First-principles data

We ran harmonic transition-state theory on optB88-vdW//rev-vdW-DF2 on the reaction SiF3N(CH3)2* → SiF2N(CH3)2* + F* on Si-terminated tetragonal WSi2(112) (remark: the same calculation in rev-vdW-DF2 missed its lab check on barriers; the saddle has no imaginary mode on a rigid slab) and found that its log10 k_fwd (s⁻¹) at 200 °C is 6.2, its log10 k_fwd (s⁻¹) at 300 °C is 7.2, its log10 k_fwd (s⁻¹) at 400 °C is 7.9, its log10 of the reverse rate constant in s⁻¹ at 300 °C, per site at unit coverages is -2.0 and its log10 of the reactive sticking coefficient at 300 °C is -3.6.
When the dissociation of cyclo[CH(SiH)CHCHCHCH]* into cyclo[CH(Si)CHCHCHCH]* and H* on Sc/Si-terminated ScSi(010) (c < a < b setting) is calculated with harmonic transition-state theory on RPBE//rev-vdW-DF2 (remark: the program warned about an electronic state), the log10 k_fwd (s⁻¹) at 200 °C is 9.4, the log10 k_fwd (s⁻¹) at 300 °C is 10.1 and the log10 k_fwd (s⁻¹) at 400 °C is 10.6.
We ran harmonic transition-state theory on r²SCAN+rVV10//rev-vdW-DF2 on CH3OH(ads) → CH2OH(ads) + H(ads) on Rh(111) at a Cl precoverage of 7.0 nm⁻² (1.01 nm² cell) (remark: the same calculation in rev-vdW-DF2 missed its lab check on clean surfaces' barriers; the slab's lower magnetic state isn't used) and found that its log10 k_fwd (s⁻¹) at 200 °C is 3.7, its log10 k_fwd (s⁻¹) at 300 °C is 5.2, its log10 k_fwd (s⁻¹) at 400 °C is 6.3, its log10 of the reverse rate constant in s⁻¹ at 300 °C, per site at unit coverages is 8.9 and its base-10 logarithm of the reaction probability per incident gas molecule at 300 °C, if not blocked by the layer is -7.1.
We ran harmonic transition-state theory on rev-vdW-DF2 on the reaction Ta(N(CH3)2)5(NH3)* → Ta(N(CH3)2)5* + NH3* on N-terminated ε-TaN(10-11) (remark: this method missed its lab check on barriers) and found that its log10 k_fwd (s⁻¹) at 200 °C is 12.1, its log10 k_fwd (s⁻¹) at 300 °C is 12.3, its log10 k_fwd (s⁻¹) at 400 °C is 12.4 and its log10 of the reverse rate constant in s⁻¹ at 300 °C, per site at unit coverages is -8.2.
We ran harmonic transition-state theory on optB88-vdW//rev-vdW-DF2 on CH3C(CH)NCCH3(ads) → CH3C(CH)N(ads) + CH3C(ads) on CoSi2(111) with Si termination (remark: the same calculation in rev-vdW-DF2 missed its lab check on barriers) and found that its log10 k_fwd (s⁻¹) at 200 °C is 4.6, its log10 k_fwd (s⁻¹) at 300 °C is 6.2, its log10 k_fwd (s⁻¹) at 400 °C is 7.3 and its log10 of the reverse rate constant in s⁻¹ at 300 °C, per site at unit coverages is 6.8.
When the surface reaction hfac(ads) → CF2C(O)CHC(CF3)O(ads) + F(ads) on Cu(111) (hfac: hexafluoroacetylacetonate) is calculated with harmonic transition-state theory on rev-vdW-DF2 (remark: this method missed its lab check on barriers), the log10 k_fwd (s⁻¹) at 200 °C is 3.3, the log10 k_fwd (s⁻¹) at 300 °C is 4.9, the log10 k_fwd (s⁻¹) at 400 °C is 6.0 and the log10 of the reverse rate constant in s⁻¹ at 300 °C, per site at unit coverages is 6.0.
We ran harmonic transition-state theory on rev-vdW-DF2 on the surface reaction RuCl2(CO)3(ads) + Zn(ads) → RuCl(CO)3(ads) + ZnCl(ads) on Ru(0001) (remark: this method missed its lab check on barriers; only an estimate, as no saddle converged) and found that its log10 k_fwd (s⁻¹ per site, unit coverages) at 200 °C is 8.0, its log10 k_fwd (s⁻¹ per site, unit coverages) at 300 °C is 8.8, its log10 k_fwd (s⁻¹ per site, unit coverages) at 400 °C is 9.4 and its log10 of the reverse rate constant in s⁻¹ at 300 °C, per site at unit coverages is 7.1.
When Ni(CH3CH(CH3)NC(CH2)NCH(CH3)CH3)* → Ni* + CH3CH(CH3)NC(CH2)NCH(CH3)CH3* on Ni/Si-terminated NiSi(111) is calculated with harmonic transition-state theory on optB88-vdW//rev-vdW-DF2 (remark: the same calculation in rev-vdW-DF2 missed its lab check on barriers), the log10 k_fwd (s⁻¹) at 200 °C is 5.5, the log10 k_fwd (s⁻¹) at 300 °C is 6.8, the log10 k_fwd (s⁻¹) at 400 °C is 7.7 and the log10 of the reverse rate constant in s⁻¹ at 300 °C, per site at unit coverages is 7.4.
We ran harmonic transition-state theory on RPBE//rev-vdW-DF2 on the elementary step CH3CHO* + * → CH3CO* + H* on RuAl(100) with Al termination and found that its log10 k_fwd (s⁻¹) at 200 °C is 6.9, its log10 k_fwd (s⁻¹) at 300 °C is 8.0, its log10 k_fwd (s⁻¹) at 400 °C is 8.7, its log10 of the reverse rate constant in s⁻¹ at 300 °C, per site at unit coverages is 8.6 and its log10 of the reactive sticking coefficient at 300 °C is -1.0.
We ran harmonic transition-state theory on RPBE//rev-vdW-DF2 on the reaction Ni(PF3)4* → Ni(PF3)3* + PF3* on Al/Ni-terminated NiAl(110) precovered with 4.9 Al(CH3) per nm² (1.64 nm² cell) (remark: only an estimate, as no saddle converged; the reactant is unbound in this method, so this means little) and found that its log10 k_fwd (s⁻¹) at 200 °C is -5.7, its log10 k_fwd (s⁻¹) at 300 °C is -2.6 and its log10 k_fwd (s⁻¹) at 400 °C is -0.4.
When the reaction CH3NCH2* → CH3NCH* + H* on Si-terminated C49-TiSi2(021) (axes a < c < b) is calculated with harmonic transition-state theory on RPBE//rev-vdW-DF2, the log10 k_fwd (s⁻¹) at 200 °C is 6.5, the log10 k_fwd (s⁻¹) at 300 °C is 7.6, the log10 k_fwd (s⁻¹) at 400 °C is 8.5, the log10 of the reverse rate constant in s⁻¹ at 300 °C, per site at unit coverages is 4.4 and the log10 of the reactive sticking coefficient at 300 °C is -4.9.
We ran harmonic transition-state theory on optB88-vdW//rev-vdW-DF2 on the elementary step IrCl* + H* → HCl* + Ir* on IrSi(011) with Si termination (axis order b < a < c) (remark: the same calculation in rev-vdW-DF2 missed its lab check on barriers; only an estimate, as no saddle converged) and found that its log10 k_fwd (s⁻¹ per site, unit coverages) at 200 °C is -4.0, its log10 k_fwd (s⁻¹ per site, unit coverages) at 300 °C is -1.1, its log10 k_fwd (s⁻¹ per site, unit coverages) at 400 °C is 1.0 and its log10 of the reverse rate constant in s⁻¹ at 300 °C, per site at unit coverages is 10.1.
When the surface reaction cyclo[C(CHCH)CCHCHCHCH](ads) → cyclo[C(CHCH)CCCHCHCH](ads) + H(ads) on Mo(321) is calculated with harmonic transition-state theory on rev-vdW-DF2 (remark: this method missed its lab check on barriers), the log10 k_fwd (s⁻¹) at 200 °C is 12.4, the log10 k_fwd (s⁻¹) at 300 °C is 12.6, the log10 k_fwd (s⁻¹) at 400 °C is 12.7 and the log10 of the reverse rate constant in s⁻¹ at 300 °C, per site at unit coverages is 3.3.
We ran harmonic transition-state theory on r²SCAN+rVV10//rev-vdW-DF2 on Ti(HCl)NCl3* formation from Ti(NH)Cl4* on N/Ti-terminated TiN(100) (remark: the same calculation in rev-vdW-DF2 missed its lab check on barriers; no saddle was found on the path) and found that its log10 k_fwd (s⁻¹) at 200 °C is -1.3, its log10 k_fwd (s⁻¹) at 300 °C is 1.5 and its log10 k_fwd (s⁻¹) at 400 °C is 3.4.
We ran harmonic transition-state theory on rev-vdW-DF2 on the dissociation of adsorbed SiCl2CH3 into adsorbed CH3 and SiCl2 on the Si-terminated (112) surface of tetragonal MoSi2 (remark: this method missed its lab check on barriers; only an estimate, as no saddle converged) and found that its log10 k_fwd (s⁻¹) at 200 °C is 2.0, its log10 k_fwd (s⁻¹) at 300 °C is 3.8, its log10 k_fwd (s⁻¹) at 400 °C is 5.0 and its log10 of the reverse rate constant in s⁻¹ at 300 °C, per site at unit coverages is 2.6.
We ran harmonic transition-state theory on RPBE//rev-vdW-DF2 on the reaction Rh(Me-amd)(CO)2* → Rh(Me-amd)(CO)* + CO* on Si-terminated MnP-type RhSi(011) (axes b < a < c) (Me-amd: N,N'-dimethylacetamidinate) (remark: the saddle has no imaginary mode on a rigid slab) and found that its log10 k_fwd (s⁻¹) at 200 °C is 4.8, its log10 k_fwd (s⁻¹) at 300 °C is 6.2, its log10 k_fwd (s⁻¹) at 400 °C is 7.2, its log10 of the reverse rate constant in s⁻¹ at 300 °C, per site at unit coverages is 4.9 and its log10 of the reactive sticking coefficient at 300 °C is -0.4.
We ran harmonic transition-state theory on optB88-vdW//rev-vdW-DF2 on the reaction ScCp2Cl* → ScCpCl* + (Cp)* on Al/Sc-terminated Al3Sc(111) (remark: the same calculation in rev-vdW-DF2 missed its lab check on barriers; DFT didn't follow the whole path) and found that its log10 k_fwd (s⁻¹) at 200 °C is 10.1, its log10 k_fwd (s⁻¹) at 300 °C is 10.5, its log10 k_fwd (s⁻¹) at 400 °C is 10.8, its log10 of the reverse rate constant in s⁻¹ at 300 °C, per site at unit coverages is 3.9 and its log10 of the reactive sticking coefficient at 300 °C is 0.0.
When the reaction of a surface-bound acac ligand with one O adatom yielding surface-bound CH3C(O)CHC(CH2)O and OH on the (0001) face of Co (acac: acetylacetonate) is calculated with harmonic transition-state theory on RPBE//rev-vdW-DF2 (remark: the barrier may be too low, as DFT didn't follow the whole path), the log10 k_fwd (s⁻¹ per site, unit coverages) at 200 °C is 2.6, the log10 k_fwd (s⁻¹ per site, unit coverages) at 300 °C is 4.5, the log10 k_fwd (s⁻¹ per site, unit coverages) at 400 °C is 5.8 and the log10 of the reverse rate constant in s⁻¹ at 300 °C, per site at unit coverages is 7.5.
When the reaction cyclo[CH(SiCl2)CHCHCHCH]* → cyclo[CH(SiCl)CHCHCHCH]* + Cl* on Si-terminated Mo3Si(110) is calculated with harmonic transition-state theory on RPBE//rev-vdW-DF2, the log10 k_fwd (s⁻¹) at 200 °C is 6.7, the log10 k_fwd (s⁻¹) at 300 °C is 7.8, the log10 k_fwd (s⁻¹) at 400 °C is 8.5 and the log10 of the reverse rate constant in s⁻¹ at 300 °C, per site at unit coverages is 10.3.
We ran harmonic transition-state theory on RPBE//rev-vdW-DF2 on the elementary step AlH2Br* + * → AlH2* + Br* on Al3Ta(110) with Al termination and found that its log10 k_fwd (s⁻¹) at 200 °C is 6.9, its log10 k_fwd (s⁻¹) at 300 °C is 8.0, its log10 k_fwd (s⁻¹) at 400 °C is 8.7, its log10 of the reverse rate constant in s⁻¹ at 300 °C, per site at unit coverages is 11.3 and its log10 of the reactive sticking coefficient at 300 °C is 0.0.
We ran harmonic transition-state theory on r²SCAN+rVV10//rev-vdW-DF2 on MoO(NH3)* dissociation to MoO(NH2)* and H* on the Mo/N termination of β-Mo2N(001) (remark: the same calculation in rev-vdW-DF2 missed its lab check on barriers) and found that its log10 k_fwd (s⁻¹) at 200 °C is 9.2, its log10 k_fwd (s⁻¹) at 300 °C is 9.8, its log10 k_fwd (s⁻¹) at 400 °C is 10.1 and its log10 of the reverse rate constant in s⁻¹ at 300 °C, per site at unit coverages is -2.5.
When the reaction SiF4* → SiF3* + F* on Si-terminated NiSi2(111) is calculated with harmonic transition-state theory on rev-vdW-DF2 (remark: this method missed its lab check on barriers), the log10 k_fwd (s⁻¹) at 200 °C is 1.6, the log10 k_fwd (s⁻¹) at 300 °C is 3.4, the log10 k_fwd (s⁻¹) at 400 °C is 4.6, the log10 of the reverse rate constant in s⁻¹ at 300 °C, per site at unit coverages is -1.3 and the log10 of the reactive sticking coefficient at 300 °C is -10.0.
We ran harmonic transition-state theory on RPBE//rev-vdW-DF2 on the reaction AlH2(hfac)* → AlH2* + hfac* on Al-terminated θ-CuAl2(001) (hfac: hexafluoroacetylacetonate) (remark: DFT didn't follow the whole path) and found that its log10 k_fwd (s⁻¹) at 200 °C is 4.4, its log10 k_fwd (s⁻¹) at 300 °C is 5.9, its log10 k_fwd (s⁻¹) at 400 °C is 6.9 and its log10 of the reactive sticking coefficient at 300 °C is -4.2.
We ran harmonic transition-state theory on rev-vdW-DF2 on the reaction AlBrCl2* → AlCl2* + Br* on Al-terminated γ-TiAl(110) (remark: this method missed its lab check on barriers) and found that its log10 k_fwd (s⁻¹) at 200 °C is 11.3, its log10 k_fwd (s⁻¹) at 300 °C is 11.5, its log10 k_fwd (s⁻¹) at 400 °C is 11.7, its log10 of the reverse rate constant in s⁻¹ at 300 °C, per site at unit coverages is 11.6 and its log10 of the reactive sticking coefficient at 300 °C is 0.0.
When the surface step SiH3OC(CH3)(CHC(CH3)(O))* → SiH2OC(CH3)(CHC(CH3)(O))* + H* on the Ni(111) surface is calculated with harmonic transition-state theory on optB88-vdW//rev-vdW-DF2 (remark: the same calculation in rev-vdW-DF2 missed its lab check on barriers; a lower, chelated state may have been missed; it probably has a faster way to split; no saddle was found on the path; further bonds break past the saddle), the log10 k_fwd (s⁻¹) at 200 °C is 13.0, the log10 k_fwd (s⁻¹) at 300 °C is 13.1 and the log10 k_fwd (s⁻¹) at 400 °C is 13.1.
We ran harmonic transition-state theory on optB88-vdW//rev-vdW-DF2 on Ir(CH2CHCHCH2)(ad) + O(ad) → Ir(ad) + CH2CHCH(CH2)O(ad) on Ir(111) (remark: the same calculation in rev-vdW-DF2 missed its lab check on barriers; the saddle is only one stage's, and another may be higher; a much lower path may exist; DFT didn't follow the whole path) and found that its log10 k_fwd (s⁻¹ per site, unit coverages) at 200 °C is -6.9, its log10 k_fwd (s⁻¹ per site, unit coverages) at 300 °C is -3.5, its log10 k_fwd (s⁻¹ per site, unit coverages) at 400 °C is -1.2 and its log10 of the reverse rate constant in s⁻¹ at 300 °C, per site at unit coverages is 5.7.
When the reaction Ti(N(CH3)2)(Cp)* → Ti(Cp)* + N(CH3)2* on Si-terminated TiSi(210) (axes b < c < a) is calculated with harmonic transition-state theory on RPBE//rev-vdW-DF2, the log10 k_fwd (s⁻¹) at 200 °C is 5.6, the log10 k_fwd (s⁻¹) at 300 °C is 7.1, the log10 k_fwd (s⁻¹) at 400 °C is 8.2 and the log10 of the reverse rate constant in s⁻¹ at 300 °C, per site at unit coverages is 12.0.
When the reaction Ru(Me-amd)2* + H* → Ru(Me-amd)* + HMe-amd* on Ru/Si-terminated CsCl-type RuSi(110) (HMe-amd: N,N'-dimethylacetamidine, Me-amd: N,N'-dimethylacetamidinate) is calculated with harmonic transition-state theory on RPBE//rev-vdW-DF2 (remark: the barrier may be far too high, as the path may not begin at the reactant's lowest pose; DFT didn't follow the whole path), the log10 k_fwd (s⁻¹ per site, unit coverages) at 200 °C is -10.7, the log10 k_fwd (s⁻¹ per site, unit coverages) at 300 °C is -6.7, the log10 k_fwd (s⁻¹ per site, unit coverages) at 400 °C is -3.9 and the log10 of the reverse rate constant in s⁻¹ at 300 °C, per site at unit coverages is -8.3.
When Al(N(CH3)2)(Me-amd)* → Al(N(CH3)2)* + Me-amd* on the Al/Rh-terminated RhAl(110) surface (Me-amd: N,N'-dimethylacetamidinate) is calculated with harmonic transition-state theory on optB88-vdW//rev-vdW-DF2 (remark: the same calculation in rev-vdW-DF2 missed its lab check on barriers), the log10 k_fwd (s⁻¹) at 200 °C is -0.3, the log10 k_fwd (s⁻¹) at 300 °C is 1.9, the log10 k_fwd (s⁻¹) at 400 °C is 3.5 and the log10 of the reverse rate constant in s⁻¹ at 300 °C, per site at unit coverages is 7.7.